[optB86b-vdW on r2SCAN geometries] IrAl (Pm-3m), Co incorporated on the Ir sublattice (remark: not checked against measurements; may not be converged with the cell's size): dissolution energy of Co with elemental bulk Co and Ir as reference states = 0.49 eV
[HSE06] H-decorated V_Ga near the Al2O3/GaN(0001) interface, 3.4 Å from the Al2O3/Ga-face GaN(0001) interface (interface 1), on the GaN side (remark: one site in one model; a metastable level; the defect moves or rebonds away from this site; includes a wider rearrangement of the stack; this method missed its lab check): +3/+2 CTL relative to the GaN VBM = 1.68 eV, +2/+1 CTL relative to the GaN VBM = 2.35 eV
[RPBE//r2SCAN+rVV10] solid ScF3 (Pm-3m), etch reaction ScF3(s) + CH3CN(g) → ScF3(CH3CN)(g) (remark: only r2SCAN+rVV10 has a lab check's verdict): overall reaction energy, normalized per atom removed = 1.44 eV
[ωB97X-D3(BJ)] gaseous In(OH)(Me-amd)2⁻, doublet, rearranged, anion of: bis(N,N'-dimethylacetamidinato)(hydroxo)indium: d(In–O) = 2.102 angstrom, shortest indium–nitrogen distance = 2.165 angstrom
[RPBE//r2SCAN+rVV10] otherwise hydrogen-terminated Si(001) 2x1 surface with non-rebonded SB-type steps, reaction GaCl3(g) → GaCl2* + Cl* (dissociative adsorption) at two neighbouring atoms of a step's edge (bare Si and bare Si), cell cross-section 4.73 nm² parallel to the surface (remark: r2SCAN+rVV10 missed its lab check on barriers; a barrierless path may exist; a higher saddle may lie on the way; a spin crossing wasn't calculated; the saddle covers only a later part of the step; the saddle covers only part of the step): reverse activation energy = 0.40 eV
[rev-vdW-DF2] substitutional Ni on a top-layer Si site of the Mo/Si-terminated tetragonal MoSi2(110) surface: vertical position of Ni above the clean surface's outermost atoms = 0.12 angstrom, shift of Ni from its lattice site = 0.14 angstrom, closest nickel–silicon contact distance = 2.57 angstrom, closest nickel–molybdenum contact distance = 2.59 angstrom, net Bader charge of Ni = -0.18 e, max. host atom displacement = 0.06 angstrom
[rev-vdW-DF2//r2SCAN+rVV10] GaF3(01-12) (6-fold coordinated site), reaction Ga(OCH3)3* → Ga vacancy + Ga(OCH3)3(g) at a top Ga atom (originally bonded to 6 F), simulation cell with a 2.01 nm² cross-section parallel to the surface (remark: not checked against measurements; a state may be metastable): desorption energy of the etching product = 4.34 eV
[r2SCAN] SnS-type monolayer SiGeTe2 with Si and Te in the upper half and Ge and Te in the lower half, diagonal-polar structure, own optimized cell (remark: not checked against measurements; the gap closes away from the polar form, so it's sensitive to the k-mesh; the gap closes, so it's sensitive to the k-mesh): total energy with respect to the polar structure = 41.12 meV per 4-atom cell
[PW6B95-D3(BJ)//ωB97X-D3(BJ)] intermediate of the gas-phase silylation Cu(dmap)2 + SiHCl3 → Cu(SiCl3)(dmap) + Hdmap, doublet, whose only reacting bonds are the old Cu-O and the new H-O; Hdmap: 1-dimethylamino-2-propanol, dmap: 1-dimethylamino-2-propoxide (remark: not checked against measurements): ΔH_298 with respect to the isolated reactants = 8.6 kJ/mol
[ωB97M-V//ωB97X-D3(BJ)] gas-phase conversion of SiI(OCH3)3 to SiI2(OCH3)2 via protonolysis by HI with release of CH3OH: enthalpy of reaction at 298 K = 45.0 kJ/mol, reaction Gibbs free energy (T = 100 °C, p = 1 bar) = 39.1 kJ/mol, reaction Gibbs free energy (T = 200 °C, p = 1 bar) = 37.3 kJ/mol, reaction Gibbs free energy (T = 300 °C, p = 1 bar) = 35.5 kJ/mol, reaction Gibbs free energy (T = 400 °C, p = 1 bar) = 33.7 kJ/mol
[r2SCAN] amorphous In-Ga-Zn oxide (In:Ga:Zn = 5:1:3), In atom (with a share of the trapped electrons; neighbours O at 2.14, 2.17, 2.23 and 2.30 Å; nearest metal In at 2.92 Å; 1.81 Å from the defect) at an O vacancy holding one H (charge -1; as H on metal; the missing O was bonded to 4 In; nearest metals In at 1.8 Å, In at 1.9 Å, In at 2.1 Å, In at 2.8 Å and Ga at 3.7 Å) (remark: not checked against measurements; a learned potential made the glass; it may ionize in a larger cell; metals trap two of the electrons, and in HSE06 such forms are almost never as stable as charge +1; without the cell's charged background, about 0.2 eV higher per unit of positive charge; with the core hole its sign may differ): initial-state In 1s core-level shift (CLS) from the mean In binding energy in the defect-free film = 0.10 eV, change in the atom's initial-state In 1s binding energy on introducing the defect = 0.33 eV
[rev-vdW-DF2] cyclo[CCCCHCHCH](ads) → CCHCHCHCC(ads) on Rh(100) (remark: this method missed its lab check): reaction barrier measured from the adsorbed reactant = 0.72 eV
[HSE06 band edges on the r2SCAN+rVV10 line-up] a shorted capacitor of tetragonal (P4mm) PbTiO3 (001) between Rh(001) electrodes, 16 cation planes thick, ending in TiO2 below and PbO above, fcc Rh strained to fit the film, abrupt single-domain model, polarized toward the top interface (remark: this method missed its lab check): electron barrier height for polarization directed away from the interface = 1.38 eV, conduction-band offset from the electrode Fermi level (P toward the interface) = 1.36 eV, hole Schottky barrier height with polarization pointing away from the interface = 1.56 eV, hole Schottky barrier height with polarization pointing toward the interface = 1.57 eV
[HSE06//r2SCAN+rVV10] initially clean, unterminated 4H-SiC(11-20) after adsorbing 29.8 nm⁻² of F, removal of one surface atom as CF4(g), simulation cell with a 1.07 nm² cross-section parallel to the surface (remark: not checked against measurements; a rebuilt layer, which a real surface needn't reach; an upper bound; not fully relaxed): energy of removal at the most favourable site found, using surface ligands where any are needed = 7.82 eV
[HSE06] InAl3As4 (P-43m), Pt on In's site, an ordered alloy: PL band width W(300 K) for hole capture by the -1 state = 0.28 eV
[rev-vdW-DF2] COOH/Ru(10-15) with 1.8 preadsorbed C6H5C2H5 per nm², 1.69 nm² cell, PhEt: ethylbenzene (remark: this method missed its lab check on clean surfaces; the clean surface's cell may differ in width): E_ads − E_ads(clean surface), positive if weaker = -0.03 eV
[HSE06 on r2SCAN+rVV10 geometries] t-HfO2:Be (P42/nmc) with 3.12% Be on the cation sublattice and 1.56% charge-compensating V_O on the O sublattice, epitaxially strained to the (001) plane of the polar phase at 0% biaxial strain, in its own lowest-energy orientation, single Hf31BeO63 SQS (remark: the same calculation in r2SCAN+rVV10 missed its lab check; the tetragonal cell is distorted, and is tetragonal only on average): total energy difference with respect to the Pca2_1 ferroelectric film = 31.7 meV per formula unit
[PBEsol on HSE06 geometries] monoclinic ZrO2 (P21/c), Nb–C complex (Nb_{Zr}–C_{O}), charge -2, spin 1/2, on the O site with 4 Zr at a mean 2.21 Å, about C1 symmetry, nucleus: Nb with 1 C at 2.02 Å and 6 O at 2.10 to 2.33 Å, part of the defect and with the most spin (remark: transition-metal guests' couplings missed their lab check; the orbital term is left out, and may be large): dipolar ⁹³Nb hyperfine coupling T (A∥ = A_iso + 2T) = -69.2 MHz
[TASK on r2SCAN geometries] F-43m AlSb with [Si_Sb] = 1.1×10²¹ cm⁻³ (6.25% of Sb sites), ordered doping with neutral centers, lattice parameters constrained to undoped r2SCAN+rVV10 values, excluding spin-orbit coupling (remark: the same calculation in HSE06 missed its lab check): optical m* for p-type carriers = 0.437 mₑ, ħω_p = 1.84 eV
[r2SCAN+rVV10] hydroxylated α-Al2O3(1-102), with 4.1 terminal OH and 4.1 bridging OH per nm², band of the bend of OH bonded to three Al (the lower in wavenumber of 2 such; 3 modes per cell) at the reacting site before the step O-H* + SiMe3(NMe2) → O-SiMe3* + HNMe2, 1.2 nm² cell (remark: not checked against measurements): surface-normal component of the infrared intensity per cell = 29 km/mol
[LAK + Landauer transport] Al-terminated θ-CuAl2(110) / 7 atomic planes of N-terminated rock-salt TaN(111) / Al-terminated θ-CuAl2(110) junction, films in order from the bottom, supercell of 3/7/3 surface cells, strained ≤ 2.1% to match, close-packed rows of each film at 17° then 17° to those of the film below (remark: the same calculation in r2SCAN missed its lab check on sharp joins of pure metals; an idealized interface; a form of nearly equal energy has another resistance; a layer is distorted or partly rebuilt; may not be converged): RA product = 18.7 fΩ m², G/A (Landauer) = 0.05035 ×10¹⁵ S/m²
[optB88-vdW on rev-vdW-DF2 geometries] bare tetragonal SrTiO3(001), TiO2-ended, ordered monolayer of the carboxylic acid C7H6O2 (R-COOH → RCOO* + H*, R = phenyl, H* on a surface anion) (remark: this kind of calculation missed its lab check): SAM packing density with the lowest energy per adsorbate (2.2 vs 3.3 vs 4.95) = 3.30 molecules/nm²
[B3LYP-D4/C-PCM] second intermediate in the aqueous cleavage of the Si-Si bond of Si(OH)3-SiH2PH2 (a cluster model of phosphorus-doped silicon) by HF2⁻, 3 further explicit waters, etchant at 1 mol/L, associative path; at this point: with the bond broken and a new group on the center: d(Si–Si) for the bond to the leaving group = 5.106 angstrom, Si–F distance to the incoming group = 1.612 angstrom, angle between the newly bound group and the leaving group at the reaction center = 124 deg
[r2SCAN] non-crystalline In-Ga oxide of metal composition In:Ga = 3:1, O atom (bonded to 2 In and 1 Ga; 2.66 Å from the defect) at interstitial H (charge +1; as a hydroxyl; nearest metals Ga at 2.2 Å, In at 2.6 Å, In at 2.6 Å, In at 2.7 Å and In at 2.7 Å) (remark: not checked against measurements; a learned potential made the glass; without the cell's charged background, about 0.2 eV higher per unit of positive charge; with the core hole its sign may differ): initial-state O 1s core-level shift (CLS) from the mean O binding energy in the defect-free film = -0.38 eV, change in the atom's initial-state O 1s binding energy on introducing the defect = 0.14 eV